{"compound": "aqueous reaction of water with the SiGe model cluster Si(OH)₂F-GeH₃ that breaks the Si–Ge bond", "system": "associative reaction in pure water with 3 more waters included explicitly", "method": "ωB97M-V/SMD//B3LYP-D4", "remark": "this method missed its lab check", "ΔE_el(separated reactants → product complex) [kJ mol⁻¹]": -126.3}
{"compound": "the aqueous cleavage of the Si-N bond of SiF3-NHSi(NH2)3 (a cluster model of silicon nitride) by H3PO4", "system": "3 further explicit waters, etchant at 1 mol/L, associative path", "method": "ωB97M-V/SMD//B3LYP-D4", "remark": "this method missed its lab check", "ΔE_el(separated reactants → product complex) [kJ mol⁻¹]": -144.0}